1. free-standing (001) slab of polar orthorhombic (Pca21) HfO₂ with 6 cation layers, polar axis c, 1×2 cell, with 2 × (OH⁻ added on the positive face and H⁺ added on the negative face), doped with 2 N for O and 1 O vacancy per 52 Å² cell, dopants in the outermost cation layer at the polarization's positive face: r²SCAN on r²SCAN+rVV10 geometries (remark: the same calculation in r2SCAN+rVV10 missed its lab check; includes a lasting rearrangement of the host; the doped film is only metastable with the dopants in the middle; includes a rearrangement of a face with the dopants in the middle) segregation energy from the film's middle (negative if favorable) -0.794 eV per N